When orthorhombic intermetallic Ti$_3$NiAl$_6$ (Amm2, #38) is calculated with MVS, the density of electronic states g(E) within roughly 0.4 eV on either side of the Fermi level is 0.638 states/eV per atom.